When solid Ru(C10H18N2P)2(nbd) (C10H18N2P has SMILES CC(C)(C)c1n[n-]c(C(C)(C)C)p1) (molecular crystal, SG P-1, 2 f.u./primitive cell, disordered structure treated as ordered) is calculated with rev-vdW-DF2, the average length of the Ru–N bonds is 2.103 angstrom, the average length of the Ru–C bonds is 2.139 angstrom, the shortest intermolecular d(H···H) is 2.07 angstrom, the min. intermol. P-H dist. is 2.80 angstrom and the min. intermol. C-H dist. is 2.83 angstrom.

We ran transition-state theory on HSE06-D3(BJ)//r2SCAN+rVV10 on the reaction O-H* + SiMe3(OMe) → O-SiMe3* + MeOH (SiMe3(OMe) = methoxytrimethylsilane) on model SiOCH: methylated a-SiO2, 2.8 Si-CH3 nm⁻², 1.4 OH nm⁻² (at a gas pressure of 10 Pa, in a 1.45 nm² simulation cell) (remark: not checked against measurements; one patch of a glass that a learned potential made; the slab may have a lower form) and found that its Arrhenius activation energy for desorption of the gaseous product at 250 °C is 0.31 eV and its decadic logarithm of the rate constant for release of the gaseous product from the surface in s⁻¹ at 250 °C is 12.9.

When Ru(tmm)(CO)2 adsorbed on Ru(10-15) (tmm: trimethylenemethane) is calculated with RPBE//rev-vdW-DF2 (remark: the same calculation in rev-vdW-DF2 missed its lab check), the ΔE_form (ref. Ru(s), CH4(g), H2O(g), H2(g)) is 6.54 eV.

When gaseous Ga(NMe2)2 (name: bis(dimethylamido)gallium) is calculated with binary-encounter-Bethe (BEB) theory on Hartree-Fock orbitals with an ωB97M-V threshold (remark: not checked against measurements), the peak total electron-impact ionisation cross-section is 18.5 Å² and the electron energy E_max at peak ionization cross section is 76 eV.

When three-step thermal ALD of NiSi with Ni(PF3)4, SiH4 and H2 pulses, in that order, on NiSi(111) with mixed Ni–Si termination (doses: 10 Pa for 2 s then 100 Pa for 10 s then 100 Pa for 10 s, with 5 s purges) is calculated with a mean-field microkinetic model on optB88-vdW//rev-vdW-DF2 (worse than guessing on published processes) (remark: this model missed its lab check; no growth of NiSi; that may be false, as this functional puts deposition too far uphill), the net GPC (Ni, 200 °C) is 0.00 atoms/nm², the net GPC (Si, 200 °C) is 0.00 atoms/nm², the net GPC (Ni, 300 °C) is 0.00 atoms/nm², the net GPC (Si, 300 °C) is 0.00 atoms/nm², the net GPC (Ni, 400 °C) is 0.00 atoms/nm² and the net GPC (Si, 400 °C) is 0.0050 atoms/nm².

When the aqueous cleavage of the Si-O bond of Si(OSiH3)F2-OSiH3 (a cluster model of SiO2) by two HF (3 further explicit waters, etchant at 1 mol/L, its parts already together, associative path) is calculated with ωB97M-V/SMD//B3LYP-D4 (remark: this method missed its lab check), the largest free energy barrier at 25 °C measured from the reactants or any preceding minimum is 47.7 kJ mol⁻¹ and the common logarithm of the transition-state theory (TST) rate per bond per second with 1 molar pre-associated etchant at 25 °C is 4.4.

When the gas-phase reaction ZrCl3Br → ZrCl2Br + Cl is calculated with a collision-limit estimate on PBE0-D3(BJ) (remark: not checked against measurements), the upper bound on log10(k∞/s⁻¹) at 200 °C is -34.9, the upper bound on log10(k∞/s⁻¹) at 300 °C is -25.8 and the upper bound on log10(k∞/s⁻¹) at 400 °C is -19.5.

We ran ωB97M-V//ωB97X-D3(BJ) on the homogeneous gas reaction Al(CH3)2Cl + Cl → Al(CH2)(CH3)Cl + HCl (abstraction by Cl) and found that its Eckart transmission coefficient for the highest-energy transition state at 100 °C is 1, its Eckart transmission coefficient for the highest-energy transition state at 200 °C is 1, its Eckart transmission coefficient for the highest-energy transition state at 300 °C is 1 and its Eckart transmission coefficient for the highest-energy transition state at 400 °C is 1.